Calculated properties

Formula; System; Functional; Remark; Smallest-magnitude principal value of the ¹¹⁹Sn hyperfine tensor [MHz]; Intermediate-magnitude principal value of the ¹¹⁹Sn hyperfine tensor [MHz]; Largest-magnitude ¹¹⁹Sn A-tensor principal component [MHz]
cassiterite (O2Sn); In_Sn-In_Sn pair, charge +1, spin 3/2, about C1 symmetry, nucleus: Sn with 6 O at 2.01 to 2.17 Å, 3.79 Å from the atom with the most spin; HSE06; "a lower, rearranged state exists; a state with opposed spins is lower; the ground state is unsure; the isotropic part lacks core polarization"; 34.4; 36.8; 41.1